| Formula | Space group | Case | Method | Work function [eV] |
|---|---|---|---|---|
| LiFe<sub>2</sub>Ru<sub>6</sub>Al<sub>3</sub> | Immm | (011) surface plane | DFT-r2SCAN | 3.71 |
| Sc<sub>4</sub>Ru<sub>5</sub>In | R-3m | (01-18) surface plane | DFT-r2SCAN | 3.47 |
| Mo<sub>2</sub>O | I4<sub>1</sub>/amd | (001) surface plane | DFT-r2SCAN | 3.66 |
| L21 Ru<sub>2</sub>FeSi | - | (211) surface plane | DFT-r2SCAN | 4.42 |
| AgZn3 | Pmmn | (001) surface | DFT-r2SCAN | 4.22 |
| VW<sub>3</sub> | Pm-3n | (100) surface plane | DFT-r2SCAN | 4.38 |
| BaCuSbF | P4/nmm | (114) surface plane | r²SCAN+rVV10 | 3.52 |
| CaAu2 | Imma | (011) surface | DFT-PBEsol | 3.88 |
| Sc<sub>2</sub>Hf<sub>3</sub>Si<sub>3</sub>C | P6<sub>3</sub>/mcm | (0001) surface plane | DFT-r2SCAN | 3.25 |
| LaCu2Ga8 | I4/mmm | (105) surface | DFT-r2SCAN | 4.27 |
| Sc<sub>2</sub>NbB<sub>5</sub> | Cmcm | (010) surface plane | DFT-r2SCAN | 3.69 |
| ScMnCo<sub>4</sub>Al<sub>2</sub> | R-3m | (11-20) surface plane | DFT-r2SCAN | 4.52 |
| CoAl<sub>3</sub> | P6<sub>3</sub>/mmc | (10-12) surface plane, no spin | DFT-r2SCAN | 4.20 |
| BaInNb<sub>2</sub>O<sub>6</sub> | Fm-3m | (110) surface plane | DFT-r2SCAN | 3.18 |
| YFeB<sub>2</sub> | Pnma | (101) surface plane | DFT-r2SCAN | 2.66 |
| YTa3S6 | P6322 | (0001) surface | r²SCAN+rVV10 | 2.67 |
| Cu<sub>3</sub>GeS<sub>4</sub> | I-42m | (102) surface plane | r²SCAN+rVV10 | 5.49 |
| CsAu<sub>2</sub> | Pmma | (010) surface plane | r²SCAN+rVV10 | 2.87 |
| Sn<sub>5</sub>S<sub>6</sub> | C2/m | (110) surface plane | r²SCAN+rVV10 | 4.60 |
| Na<sub>4</sub>ScAs | I4/mmm | (110) surface plane | DFT-r2SCAN | 2.89 |
| NbZn<sub>2</sub>Ga | Cmcm | (041) surface plane | DFT-r2SCAN | 4.42 |
| Pt<sub>2</sub>ZnGa<sub>2</sub> | P-3m1 | (0001) surface plane | DFT-r2SCAN | 4.74 |
| AgTe3 | R-3m | (02-21) surface | r²SCAN+rVV10 | 4.91 |
| Ti3ON | R-3 | (11-23) surface | DFT-r2SCAN | 3.88 |